Calculations on an I atom (bonded to Si of the surface) of reacted TiI4 (split into I2Ti (on Ni and Si), I (on Si) and I (on Ni)) on bare NiSi(010), in the setting Pnma, whose b is the shortest axis (coverage 0.89 per nm²) with r2SCAN+rVV10 (remark: the thin slab distorts; the surface is metastable, as it has a lower form; other products may be lower) yield an I–Si(surf) bond length of 2.58 Å and a perpendicular height above the outermost heavy atom of the adsorbate-free substrate of 2.2 Å.